DFT results

1. reduced-density amorphous InGaZnO4 (ρ = 4.75 g cm⁻³), In atom (with a share of the trapped electrons; neighbours O at 2.14, 2.14, 2.20 and 2.31 Å; nearest metal Ga at 2.78 Å; 1.9 Å from the defect) at an O vacancy (charge 0; the missing O was bonded to 1 In, 1 Ga and 1 Zn; nearest metals Ga at 1.5 Å, In at 1.9 Å, Zn at 2.2 Å, Ga at 3.3 Å and Ga at 3.4 Å): r²SCAN ΔSCF (remark: not checked against measurements; a learned potential made the glass) In 3d BE shift vs. mean In BE of the defect-free film -0.98 eV
2. gas-phase reaction WCl4 + SiH4 → WHCl3 + SiH3Cl: transition-state theory on ωB97M(2)//PBE0-D3(BJ) (remark: not checked against measurements; oxidative addition wasn't searched) log10 of the pseudo-first-order rate constant in s⁻¹ at 100 Pa of co-reactant and 200 °C -5.5, log10 of the pseudo-first-order rate constant in s⁻¹ at 100 Pa of co-reactant and 300 °C -3.9, log10 of the pseudo-first-order rate constant in s⁻¹ at 100 Pa of co-reactant and 400 °C -2.7
3. Ru(CH3CH)Cp(CO)2 adsorbed on Ru(10-15): rev-vdW-DF2 (remark: some starts fell apart, so it may be short-lived) total net Bader charge summed over the adsorbate atoms -1.17 e, work function change upon adsorption at one adsorbate per 1.69 nm² -0.37 eV, upper end of the adsorbate's harmonic vibrational spectrum 3124 cm^-1
4. amorphous HfF4, ligand transfer F* + SiCl4 → Cl* + SiFCl3, which hands Cl to a top Hf atom (originally bonded to 6 F), 1.39 nm² cell: RPBE//r²SCAN+rVV10 (remark: not checked against measurements; one site of one small amorphous model) adsorption energy of the unreacted molecule (negative = exothermic) 0.32 eV, reaction energy at infinite separation of both reactants and products -0.13 eV, energy of the adsorbed product state with respect to the separated reactants 0.49 eV, energy of the desorbed gaseous product relative to its adsorbed state -0.62 eV
5. gas-phase dissociative electron attachment e⁻ + BCl(NEtMe) → B(NEtMe) + Cl⁻: B2GP-PLYP-D3(BJ)//ωB97X-D3(BJ) (remark: not checked against measurements) thermochemical threshold Eth(0 K) 0.28 eV
6. gas-phase ion-pair formation e⁻ + MoCpH(CO) → MoCpH⁻ + CO⁺ + e⁻: B2GP-PLYP-D3(BJ)//ωB97X-D3(BJ) (remark: not checked against measurements) thermochemical threshold Eth(0 K) 15.33 eV
7. bare CoSi2(111), ending in a Si-Co-Si trilayer, C atom (in C8H21N2Si; bonded to N and 3 C; C-N 1.48 Å, C-C 1.52 to 1.53 Å) of reacted SiH2(NHtBu)2 (split into C8H21N2Si (on Co and Si) and H (on Co and Si)), coverage 0.91 per nm²: r²SCAN ΔSCF on r²SCAN+rVV10 geometries (remark: not checked against measurements; other products may be lower; the hole is probably overscreened in this small cell; a charge-transfer final state, so the main line may lie higher) core-level C 1s binding-energy shift (relative to C bonded to N and 3 C in gaseous SiH2(NHtBu)2, after adding the adsorbate-free surface's work function) 0.02 eV, final-state (screening) part of the C 1s shift (relative to C bonded to N and 3 C in gaseous SiH2(NHtBu)2, after adding the adsorbate-free surface's work function) -1.39 eV
8. aqueous cleavage of the Zn-O bond of Zn(OH)(H2O)2-OZn(OH)(H2O)2 (a cluster model of an oxide of In, Ga, Zn or Sn, such as IGZO or ITO) by water (helped by NH3), extra explicit H2O: 3, etchant: 1 mol/L, reaction type: hydrolysis: ωB97M-V/C-PCM//B3LYP-D4 (remark: this method missed its lab check; includes the metal's uptake of water; the metal may hold too few waters; forms with a further bridge, which can be much lower, were left out) Gibbs free energy of association of the separated reactants into the reactant complex at 25 °C -22.9 kJ mol⁻¹, ΔG‡ (Zn–O cleavage, 25 °C, vs. separated reactants) 14.8 kJ mol⁻¹, relative Gibbs energy of the post-reaction complex (25 °C, separated reactants as zero) 0.3 kJ mol⁻¹
9. Al(CH3CH(CH2)CH3)2Cl/Al3Ta(110) (Al-terminated): rev-vdW-DF2 (remark: this method missed its lab check; a pose with a barely broken bond is lower; some starts fell apart, so it may be short-lived) energy of adsorption (negative = exothermic) -1.76 eV, ΔEf [Al(s), CH4(g), HCl(g), H2(g) reference] 2.25 eV
10. bare Mo(110), MoCl5 adsorbed on a full inhibitor layer of 2,2,6,6-tetramethyl-3,5-heptanedione (enol) (bound by Hthd → C11H19O2* + ½ H2; 1.3 per nm²), less one molecule per cell,, 1.54 nm² cell: transition-state theory on optB88-vdW//r²SCAN+rVV10 (remark: not checked against measurements; its electronic state is in doubt; with estimated vibrations) Arrhenius Ea for molecular desorption at 400 °C 6.58 eV, log10[k_des,mol (s⁻¹)] at 250 °C -45.3, log10[k_des,mol (s⁻¹)] at 400 °C -31.2, log10[k_des,mol (s⁻¹)] at 550 °C -22.2
11. AlN(0001) with a mixed 3:1 NH2:NH3 termination, one group on every top Al atom, reaction N-H* + Ru(PhEt)(Et-chd) → N-Ru(PhEt)(Et-chd·H)* (Ru(PhEt)(Et-chd) = (1-ethyl-1,4-cyclohexadiene)(ethylbenzene)ruthenium), supercell area of 1.00 nm²: r²SCAN+rVV10 (remark: includes a surface proton's move; the polar slab has an unscreened field) H–C bond length of the newly formed bond in the product 1.19 angstrom, Ru–N bond length of the newly formed bond in the product 2.33 angstrom
12. gas-phase reaction [AlBr3]2 → 2 AlBr3: a collision-limit estimate on CCSD(T)//PBE0-D3(BJ) (remark: not checked against measurements) log10 of an upper bound on the high-pressure rate constant in s⁻¹ at 200 °C 5.9, log10 of an upper bound on the high-pressure rate constant in s⁻¹ at 300 °C 8.2, log10 of an upper bound on the high-pressure rate constant in s⁻¹ at 400 °C 9.8
13. bare Al(111), surface Al atom (bonded to 6 Al, and to F of the adsorbate; 0.4 Å above the adsorbate-free surface's top heavy atom) beside adsorbed atomic F, coverage 0.91 per nm²: PBEsol ΔSCF on r²SCAN+rVV10 geometries (remark: its lab check passed, but had no case like this) Al 2p3/2 binding energy (referenced to the Fermi level, calibrated to one measured line) 72.94 eV, Al 2p3/2 CLS relative to the substrate component 0.30 eV
14. bare RuAl(110), surface Al atom (bonded to 6 Ru and 4 Al, and to Ga of the adsorbate; 0.1 Å below the adsorbate-free surface's top heavy atom) beside intact adsorbed GaMe3, coverage 1.00 per nm²: r²SCAN ΔSCF on r²SCAN+rVV10 geometries (remark: its lab check passed, but had no case like this; its calibration, in a metal, may not carry over; at best metastable, as a reacted form is lower) Al 2p3/2 binding energy (referenced to the Fermi level, calibrated to one measured line) 71.77 eV
15. dissociative attachment reaction e⁻ + [LiBr]2(g) → LiBr⁻(g) + LiBr(g): ωB97M-V//ωB97X-D3(BJ) (remark: not checked against measurements) thermochemical threshold Eth(0 K) 1.53 eV
16. gaseous YOF, name: fluorooxoyttrium: binary-encounter-Bethe (BEB) theory on Hartree-Fock orbitals with an ωB97M-V threshold (remark: not checked against measurements; Hartree-Fock's electronic state may differ from DFT's) 10 eV total electron ionisation (EI) cross-section 0.345 Å², 12 eV total electron ionisation (EI) cross-section 1.08 Å², 15 eV total electron ionisation (EI) cross-section 2.05 Å², 20 eV total electron ionisation (EI) cross-section 3.64 Å², 30 eV total electron ionisation (EI) cross-section 5.60 Å², 50 eV total electron ionisation (EI) cross-section 7.39 Å²
17. Cl_Ni defect 0.2 Å beneath the Al/Ni-terminated (110) surface of NiAl, optimized geometry has Cl off its nominal site: BEEF-vdW on rescaled rev-vdW-DF2 geometries (remark: the same calculation in rev-vdW-DF2 missed its lab check on pure metals) formation energy of substitutional Cl on the Ni site, with μ_Cl from gas-phase HCl − ½ H2 and μ_Ni from ferromagnetic bulk Ni -0.13 eV, segregation energy E_seg with respect to the same type of site at a depth of 4.2 Å (negative if this site is favoured) -4.50 eV
18. amorphous In-Ga oxide (In:Ga = 1:1), O atom (bonded to 3 In and 1 Ga; 2.88 Å from the defect) at an O vacancy holding one H (charge +1; as H on metal; the missing O was bonded to 1 In and 2 Ga; nearest metals Ga at 1.8 Å, In at 2.0 Å, Ga at 2.7 Å, Ga at 3.0 Å and In at 3.2 Å): r²SCAN (remark: not checked against measurements; a learned potential made the glass; without the cell's charged background, about 0.2 eV higher per unit of positive charge; with the core hole its sign may differ) O 1s BE shift (initial state only) vs. mean O BE of the defect-free film 0.48 eV, ΔEB(O 1s, initial state) with respect to the same site in the defect-free cell 0.09 eV
19. H-terminated Si(110) (one H per top-layer Si atom), reaction Si-H* + Si2H6 → Si-SiH3* + SiH4, 1.25 nm² supercell, gas pressure 10 Pa: transition-state theory on rev-vdW-DF2//r²SCAN+rVV10 (remark: not checked against measurements) kB T² d ln k_des/dT for the gaseous product at 250 °C 0.06 eV, log10 of the rate coefficient for desorption of the gaseous product in s⁻¹ at 250 °C 12.7
20. HfF4 on NH-terminated TiN(111), with 1 ML NH in the next-layer N sites, molecular adsorption, coverage 1.08 nm⁻²: r²SCAN+rVV10 (remark: an idealized termination) shortest Hf-N bond length between adsorbate and surface 2.35 angstrom, shortest Hf-H bond length between adsorbate and surface 2.35 angstrom, N-H(surf)···F hydrogen bond length (shortest, H···F) 1.85 angstrom, largest change in d(Hf–F) from the free to the adsorbed molecule 0.098 angstrom
21. amorphous 3:1:1 indium-gallium-zinc oxide, Zn atom (bonded to 5 O; 3.04 Å from the defect) at an O vacancy (charge +2; the missing O was bonded to 2 In and 2 Zn; nearest metals In at 2.2 Å, In at 2.3 Å, Zn at 2.4 Å, Zn at 2.8 Å and Zn at 3.0 Å): LAK on r²SCAN geometries (remark: such values missed their lab check; a learned potential made the glass) C_Q (e²qQ/h) of ⁶⁷Zn -23.9 MHz
22. 4H-SiC (P63mc), Al on Si's site next to interstitial H, 4H polytype, charge -1, spin 1/2, on the quasi-cubic site of Si, about Cs symmetry, nucleus: Si with 4 C at 1.85 to 1.90 Å, 3.89 Å from the atom with the most spin, mean of 2 alike: PBEsol on HSE06 geometries (remark: this charge is never the stable one; the isotropic part lacks core polarization) isotropic hyperfine constant a(²⁹Si) -40.3 MHz, ²⁹Si anisotropic HFCC A_aniso (A∥ = A_iso + 2A_aniso) -4.24 MHz
23. aqueous cleavage of the Si-Si bond of Si(SiH3)(CH3)(OH)-SiH3 (a cluster model of silicon with carbon) by F⁻, 3 additional explicit water molecules, 1 M etchant, associative mechanism: ωB97M-V/SMD//B3LYP-D4 (remark: this method missed its lab check) relative electronic energy of the product complex (separated reactants set to zero) -124.9 kJ mol⁻¹
24. 2×1-reconstructed clean Si(001), reaction SiHCl3(g) → SiCl3* + H* (dissociative adsorption) at neighbouring atoms of two dimers in one row (bare Ge and bare Ge), surface supercell of 2.36 nm²: HSE06-D3(BJ)//r²SCAN+rVV10 (remark: r2SCAN+rVV10 missed its lab check on barriers; a state with two lone dangling bonds may have a lower, spin-polarized form) Ea from the adsorbed state 0.56 eV, TS energy vs. separated reactants -0.09 eV, reverse reaction barrier 1.79 eV, ΔE‡_overall, largest rise from any state to a subsequent one 0.56 eV
25. short-circuited Mo(110)/Hf0.5Zr0.5O2(001)/Mo(110) capacitor with a polar Pca2_1 film, 8 cation planes thick, ordered alloy, bcc Mo strained to fit the film, abrupt single-domain model, polarization counted from cubic fluorite, with Y in place of all the outermost cations and 1/2 O removed for each outermost cation at its top interface: PBEsol on r²SCAN+rVV10 geometries (remark: not checked against measurements) ferroelectric modulation of the two-interface mean electron barrier (P↑ minus P↓) -0.92 eV, energy difference between the two polarisation directions (upward minus downward) -0.69 J m⁻²
26. La2IrIn8 (P4/mmm), r²SCAN geometry: HSE06 + Boltzmann transport with a constant mean free path (remark: the same calculation in r2SCAN missed its lab check; so anisotropic that a polycrystal's value can lie far from the mean) Hall carrier density at 295 K from the absolute value of the average Hall coefficient 1.40 ×10²² cm⁻³, ratio of Hall mobility to mean free path (in nm) at 295 K 2.47 cm²/(V s)
27. PtSi (Pnma), anti-site disordering, long-range order parameter S = 0.90, with 1 fully ordered and 0 fully disordered: r²SCAN on PBEsol geometries (remark: the perfect host distorts too) approximate Si share of the projected DOS at the Fermi level 23 %, approximate Pt share of the projected DOS at the Fermi level 77 %
28. interstitial O in amorphous In-Zn oxide (In:Zn = 5:1), at a site where it rests at charge 0 as a peroxide ion, with O bonded to In at 2.24 Å, In at 2.26 Å, In at 2.48 Å, and O bonded to Zn at 1.99 Å, In at 2.16 Å, In at 2.47 Å, Fermi level at the conduction band minimum, against ½O2: HISS (remark: a learned potential made the glass; not checked against measurements, and a related check on crystals missed; a single hole may be bound too weakly; one site in one model; a lower form of another sort isn't counted) formation energy of the defect in the -1 charge state 0.30 eV
29. gas-phase dissociative ionization e⁻ + SiMe3(NCO) → SiMe3⁺ + NCO + 2 e⁻: CCSD(T)//ωB97X-D3(BJ) (remark: not checked against measurements) thermochemical threshold Eth(0 K) 11.65 eV
30. ZrO2 (P42/nmc), N on O's site: HSE (remark: an unsure finite-size correction; the host's gap may be too narrow; not checked against measurements) (4+/5+) thermodynamic transition level above the valence band edge 1.40 eV, (4+/5+) thermodynamic transition level below the conduction band edge 4.34 eV
31. polar o-ZrO2 with 3.12% of the cations replaced by Mg and 1.56% of the O sites left vacant as compensation, (111)-oriented film at +3% biaxial strain, single Zr31MgO63 special quasirandom structure: r²SCAN+rVV10 (remark: not checked against measurements; the polar phase is strongly distorted) mean static dielectric constant at fixed strain 33.7, film k value (static, out-of-plane, fixed strain) 36.3, average high-frequency dielectric constant ε∞ 4.96, long-axis (a) static dielectric constant, strain-clamped 22.1, static relative permittivity εr along the b axis at constant strain 37.0, κ along the polar axis c (static, fixed strain) 41.9
32. SnP (I4mm): RPBE (remark: not checked against measurements) EPC constant λ 0.412, a-axis transport EPC constant 0.484, λtr along the c axis 0.413, ω_log 16.4 meV